First-principles data

1. hydrogen-terminated germanium (111) with one Ge-H bond per top-layer atom, etch step (*Ge)SiI3 + H2O(g) → *GeH + SiI3(OH)(g) (H2O breaking the last Si-Ge back bond), 1.25 nm² surface cell: r²SCAN+rVV10 (remark: its k-points omit Γ, so the gap may be too wide) energy of the highest occupied state of the initial slab, referenced to vacuum -4.91 eV, energy of the lowest unoccupied state of the initial slab, referenced to vacuum -3.42 eV, highest occupied eigenvalue of the reacted slab, referenced to the vacuum level, with no gas-phase products present -4.69 eV
2. hydrogen-passivated Si₀.₅Ge₀.₅(100)-2×1 surface with a single H bonded to every dimer atom, etch step H2O2(g) → H2O (near the surface, with no covalent bond to it) + O (on a further Ge and its neighbour Ge), with the surface's Ge-Ge and Ge-Ge parted (the first reaction of H2O2 near the Ge-Ge back bond of (*Ge)(*Si)(*SiH)GeH), near the site: one Ge that starts bonded to Si at 2.38, Ge at 2.44, Ge at 2.44 and Ge at 2.46 Å, 1.22 nm² cell: r²SCAN+rVV10 (remark: its k-points omit Γ, so the gap may be too wide; one random arrangement of the alloy) energy of the highest occupied state of the initial slab, referenced to vacuum -5.06 eV, energy of the lowest unoccupied state of the initial slab, referenced to vacuum -3.38 eV
3. low quartz SiO₂(101̄0) with 7.6 vicinal silanols per square nanometre, etch step (*O)Si(OH)3 + H2O(g) → *OH + Si(OH)4(g) (H2O breaking the last Si-O back bond, with a neighbouring group of the surface as the proton's relay; once the site has reacted with 2 H2O), 1.31 nm² surface cell: r²SCAN+rVV10 highest occupied eigenvalue of the reacted slab, referenced to the vacuum level, with no gas-phase products present -8.55 eV, slab LUMO energy vs. vacuum after reaction, with any gas-phase product removed -2.22 eV, change in supercell dipole along the outward surface normal, from the pre-reaction surface to the post-reaction surface free of gaseous products -0.43 e Å
4. hydrogen-terminated silicon (111) with one Si-H bond per top-layer atom, etch step (*Si)3Si(CH3) + H2O(g) → (*Si)2Si(CH3)(OH) + *SiH (H2O breaking the Si-Si back bond), 1.15 nm² surface cell: r²SCAN+rVV10 (remark: its k-points omit Γ, so the gap may be too wide) energy of the highest occupied state of the initial slab, referenced to vacuum -4.89 eV, energy of the lowest unoccupied state of the initial slab, referenced to vacuum -3.47 eV
5. hydroxylated α-phase Al₂O₃(0001) at 15.3 bridging OH per nm², reaction O-H* + (O)2SiH(NMe2)* → (O)3SiH* + HNMe2 (later ligand exchange; following O-H* + SiH(NMe2)3 → O-SiH(NMe2)2* + HNMe2 and then O-H* + O-SiH(NMe2)2* → (O)2SiH(NMe2)* + HNMe2; the grafted Si is bonded to two O of the surface), 1.37 nm² supercell: r²SCAN+rVV10 energy of the slab's highest occupied state with respect to vacuum prior to reaction -5.39 eV, E_LUMO of the slab vs. vacuum (before the step) -0.59 eV, change in the supercell dipole moment along the outward surface normal from the pre-reaction surface to the TS 0.37 e Å
6. β-Si₃N₄(0001) (NH₂: 6.0 nm⁻², NH: 6.0 nm⁻²), etch step (*N)2(*NH)SiCl + H2O(g) → (*N)2(*NH)Si(OH) + HCl(g) (H2O replacing Cl), 1.50 nm² surface cell: r²SCAN+rVV10 energy of the highest occupied state of the initial slab, referenced to vacuum -4.51 eV, energy of the lowest unoccupied state of the initial slab, referenced to vacuum -0.60 eV, highest occupied eigenvalue of the reacted slab, referenced to the vacuum level, with no gas-phase products present -4.36 eV, slab LUMO energy vs. vacuum after reaction, with any gas-phase product removed -0.65 eV
7. AlN(101̄0), otherwise clean, reaction NH3(g) + C2H5* → NH2* + C2H6(g) (exchange with a surface group; the molecule's H atom bonds to the surface group's C atom, and the rest of the molecule stays on the surface) at a surface Al atom, H on an adjacent N atom, 1.23 nm² surface cell: r²SCAN+rVV10 (remark: its k-points omit Γ, so the gap may be too wide) energy of the slab's highest occupied state with respect to vacuum prior to reaction -5.62 eV, E_LUMO of the slab vs. vacuum (before the step) -2.31 eV, E_HOMO (slab, vs. vacuum, after reaction, any gas product removed) -5.12 eV
8. fluorinated (111) facet of bixbyite-phase In₂O₃ with 3.4 bridge-bonded F per nm², etch step *InF2 + *O + HF(g) + H2O(g) → *InF2-F + *O-H + H2O(g) (HF splitting its H-F bond over InF2 and O, with H2O as the proton's relay), 1.78 nm² surface cell: r²SCAN+rVV10 energy of the highest occupied state of the initial slab, referenced to vacuum -7.26 eV, energy of the lowest unoccupied state of the initial slab, referenced to vacuum -5.52 eV, highest occupied eigenvalue of the reacted slab, referenced to the vacuum level, with no gas-phase products present -7.45 eV, slab LUMO energy vs. vacuum after reaction, with any gas-phase product removed -5.70 eV
9. amorphous InGaZnO₄ with no terminating surface groups, reaction ZnEt2 → ZnEt* + Et* (dissociative adsorption), 1.16 nm² supercell: r²SCAN+rVV10 (remark: one patch of a glass that a learned potential made) energy of the slab's highest occupied state with respect to vacuum prior to reaction -7.24 eV, E_LUMO of the slab vs. vacuum (before the step) -5.32 eV, outward dipole moment change of the cell, from the pre-step surface to the adsorbed products 0.30 e Å
10. bare β-Ga2O3(010), etch step CHF3(g) → CF2 (near the surface, with no covalent bond to it) + F (on 2 Ga) + H (on 1 O) (CHF3 breaking its C-F bond), 1.37 nm² cell: r²SCAN+rVV10 (remark: the surface is metastable, as it has a lower form) energy of the highest occupied state of the initial slab, referenced to vacuum -6.44 eV, energy of the lowest unoccupied state of the initial slab, referenced to vacuum -4.57 eV, outward supercell dipole with surface-bound products minus that of the starting surface 0.34 e Å
11. bare GaAs(110), etch step *AsH2 + *AsH → *As + AsH3(g) (AsH3 forming from AsH2 and a neighbouring AsH; once the site has reacted with 3 HF), 1.35 nm² cell: r²SCAN+rVV10 (remark: its k-points omit Γ, so the gap may be too wide; the initial surface may have a lower form; the reference surface relaxed to a lower form) energy of the highest occupied state of the initial slab, referenced to vacuum -5.36 eV, energy of the lowest unoccupied state of the initial slab, referenced to vacuum -3.59 eV
12. a-Si₂N₂O slab carrying 1.7 NH₂, 3.4 OH and 3.4 NH per nm² of surface, etch step (*NH)2(*O)Si(OH) + HF(g) + NH3(g) → (*NH)2SiF(OH) + *OH + NH3(g) (HF breaking the Si-O back bond, with NH3 as the proton's relay), Si center, neighbors before reaction O (1.62 Å), O (1.66 Å), N (1.70 Å) and N (1.73 Å), scission of the 1.66 Å bond, 1.18 nm² cell: r²SCAN+rVV10 (remark: one patch of a glass that a learned potential made; one site of one small amorphous model; the surface is metastable, as it has a lower form) energy of the highest occupied state of the initial slab, referenced to vacuum -5.58 eV, energy of the lowest unoccupied state of the initial slab, referenced to vacuum -1.15 eV
13. clean AlN(11-20), neutral S atom on N's site, 1.07 nm² cell: r²SCAN+rVV10 (remark: its k-points omit Γ, so the gap may be too wide; the reference has a trapped carrier, so it depends on that one's depth) slab HOMO vs. E_vac with sulfur in the top atomic layer -3.56 eV, slab LUMO energy with S in the top atomic layer, vacuum-referenced -2.49 eV, top of the occupied states of the slab with S in the second atomic layer, relative to vacuum -4.04 eV, bottom of the unoccupied states of the slab with S in the second atomic layer, relative to the vacuum level -2.44 eV
14. hydroxylated monoclinic ZrO₂(1̄11), with 4.5 bridging OH per nm², reaction O-Zr(OtBu)3* + H2O → O-Zr(OH)(OtBu)2* + tBuOH (co-reactant's ligand exchange; following O-H* + Zr(OtBu)4 → O-Zr(OtBu)3* + tBuOH; the grafted Zr is bonded to two O of the surface), 1.33 nm² supercell: r²SCAN+rVV10 E_HOMO (slab, vs. vacuum, after reaction, any gas product removed) -6.01 eV, energy of the slab's lowest unoccupied state relative to the vacuum level after reaction and removal of any gas-phase product -1.61 eV, Δμ_⊥ per cell after the step vs. the surface before it (positive outward, any gas product removed) -0.01 e Å
15. hydroxylated monoclinic HfO2(-111), with 2.3 terminal OH and 2.3 bridging OH per nm², reaction O-H* + ZrI4 → O-ZrI3* + HI (first ligand exchange), 1.31 nm² cell: r²SCAN+rVV10 (remark: other bonds change too) E_HOMO (slab, vs. vacuum, after reaction, any gas product removed) -6.73 eV, energy of the slab's lowest unoccupied state relative to the vacuum level after reaction and removal of any gas-phase product -3.66 eV, Δμ_⊥ per cell after the step vs. the surface before it (positive outward, any gas product removed) -0.50 e Å
16. hydroxylated rutile SnO2(110), with 4.7 terminal OH and 4.7 bridging OH per nm², reaction O-Sn(OMe)3* + H2O → O-Sn(OH)(OMe)2* + MeOH (co-reactant's ligand exchange; following O-H* + Sn(OMe)4 → O-Sn(OMe)3* + MeOH; the grafted Sn is bonded to one O and one OH of the surface), 1.29 nm² supercell: r²SCAN+rVV10 (remark: sensitive to the slab's thickness; the starting surface has a lower form) E_HOMO (slab, vs. vacuum, after reaction, any gas product removed) -6.39 eV, energy of the slab's lowest unoccupied state relative to the vacuum level after reaction and removal of any gas-phase product -5.30 eV, Δμ_⊥ per cell after the step vs. the surface before it (positive outward, any gas product removed) -0.05 e Å
17. GaP(110), otherwise clean, reaction AsH3(g) + CH3* → AsH2* + CH4(g) (exchange with a surface group; the molecule's H atom bonds to the surface group's C atom, and the rest of the molecule stays on the surface) at a surface Ga atom, H on an adjacent P atom, 1.25 nm² surface cell: r²SCAN+rVV10 (remark: its k-points omit Γ, so the gap may be too wide) energy of the slab's highest occupied state with respect to vacuum prior to reaction -5.62 eV, E_LUMO of the slab vs. vacuum (before the step) -3.71 eV, E_HOMO (slab, vs. vacuum, after reaction, any gas product removed) -5.74 eV
18. bare AlN(0001) with a (2×2) Al adatom reconstruction, neutral P atom on N's site, 1.00 nm² supercell: r²SCAN+rVV10 (remark: its k-points omit Γ, so the gap may be too wide) top of the occupied states of the slab with P in the second atomic layer, relative to vacuum -4.21 eV, bottom of the unoccupied states of the slab with P in the second atomic layer, relative to the vacuum level -3.03 eV
19. clean anatase TiO₂(101), reaction Ti(NMe2)3* → Ti(NMe2)2* + NMe2* (further dissociation; following Ti(NMe2)4 → Ti(NMe2)3* + NMe2*; the grafted Ti is bonded to three O of the surface), 1.16 nm² supercell: r²SCAN+rVV10 energy of the slab's highest occupied state with respect to vacuum prior to reaction -4.89 eV, E_LUMO of the slab vs. vacuum (before the step) -3.54 eV, change in the supercell dipole moment along the outward surface normal from the pre-reaction surface to the TS -0.10 e Å
20. fluorinated bixbyite Y2O3(111), with 9.3 F per nm², etch step *YF2 + *O + HF(g) + HF(g) → *YF2-F + *O-H + HF(g) (HF splitting its H-F bond over YF2 and O, with a second HF as the proton's relay), at a site with one Y that starts bonded to O at 2.20, O at 2.22, O at 2.28, O at 2.33, F at 2.29 and F at 2.38 Å, 1.94 nm² cell: r²SCAN+rVV10 (remark: one edge is a state of the slab's back; the surface has many forms, and lower ones may exist) energy of the highest occupied state of the initial slab, referenced to vacuum -5.62 eV, energy of the lowest unoccupied state of the initial slab, referenced to vacuum -2.05 eV, highest occupied eigenvalue of the reacted slab, referenced to the vacuum level, with no gas-phase products present -5.94 eV, slab LUMO energy vs. vacuum after reaction, with any gas-phase product removed -2.38 eV